r²SCAN+U shifted to the HSE06 gap gives MgCo4(P2O7)4 (space group P1) a refractive index at long wavelengths of 2.30, an electronic permittivity of 5.28, a refractive index at 589 nm of 1.76, a birefringence at long wavelengths of 0.755, a birefringence at 589 nm of 0.578 and an onset of direct absorption at 1 per μm of 0.97 eV.

r²SCAN shifted to the HSE06 gap predicts that K2CdSn (space group Cmcm) has a refractive index at long wavelengths of 3.43, an electronic permittivity of 11.8, a refractive index at 589 nm of 4.16, a birefringence at long wavelengths of 0.843, a birefringence at 589 nm of 2.640 and an onset of direct absorption at 1 per μm of 0.63 eV.